DFT results

When a neutral C vacancy (next to 1 Nb and 5 Ta) in TiTa3Nb2C3 (Cm) (27-atom cell) is calculated with DFT (r2SCAN), the avg. 1NN radial relaxation around the defect (+ outward, − inward) is 0.046 angstrom and the maximum change in position of a host atom is 0.063 angstrom. We ran MACE-MPA-0 (machine-learned potential) on a (10-10)-oriented surface of C14 Be2Cr (10.9 Å thick film) and found that its surface energy σ is 2.8 J/m2. When a (010)-oriented surface of MnP-type PdSi (Pnma) (3.5 Å thick film) is calculated with rev-vdW-DF2, the vacuum work function is 4.7 eV. When a (010)-oriented surface of tantalum iridium silicide TaIrSi (Pnma) (3.8 Å thick film) is calculated with DFT (r2SCAN), the vacuum work function is 4.8 eV. When an antimony-on-cobalt substitution (SbCo) in cobalt chromium oxide CoCr2O4 (I41/amd) (1 out of 4) is calculated with DFT (r2SCAN), the net spin magnetic moment per cell is 16 Bohr magnetons and the highest spin moment of any atom is 2.951 Bohr magnetons. We ran revPBE on a hafnium-on-zirconium substitution (HfZr) (next to 2 C and 4 N) in CNZr2 (P4/mmm) (1 out of 16) (remark: doubtful: it includes the strain energy of another functional's geometry) and found that its substitutional energy is -0.1 eV. When a neutral gallium-on-aluminum antisite (GaAl) in chalcopyrite AlGaP2 (32-site supercell, all Δμ = 0 relative to the elemental phases) is calculated with SevenNet-0 (machine-learned potential), the E_form is 0.5 eV. We ran BLYP on Ge5Si3 (P3m1) and found that its calculated highest occupied to lowest unoccupied eigenvalue gap is 0.000 eV.